First-principles data

## a free-standing (-101) film of 8 cation layers cut from monoclinic (P21/c) Hf0.5Zr0.5O2, Hf and Zr in alternate planes, at -3% biaxial strain, bare
one-shot HSE06 on r2SCAN+rVV10 orbitals and geometries results
remark: not checked against measurements; the k-mesh can miss a band edge
E_vac − E_VBM averaged over both surfaces: 7.42 eV
electron affinity averaged over both surfaces: 2.00 eV
computed electronic band gap (counting any surface states): 5.42 eV

## free-standing (001) slab of tetragonal (P42/nmc) HfO₂ with 6 cation layers, Miller indices referred to a 3.6 × 3.6 × 5.2 Å cell, NH substituted for O, 2 per 25 Å² surface cell on each side
r2SCAN+rVV10 results
remark: the same calculation in HSE06 missed its lab check; it may have no barrier to the lower form; sensitive to the arrangement of H; only metastable; the k-mesh can miss a band edge
ionization energy (IE) from the bulk VBM to the mean vacuum level of the two faces: 6.45 eV

## free-standing ZrO₂ slab (parent phase: monoclinic P21/c, orientation: (011), cation layers: 8), bare slab, in-plane cell relaxed, areas from the unrelaxed cell
HSE06 on r2SCAN+rVV10 geometries results
remark: this method missed its lab check; the k-mesh can miss a band edge
ionization energy (IE) from the bulk VBM to the mean vacuum level of the two faces: 7.11 eV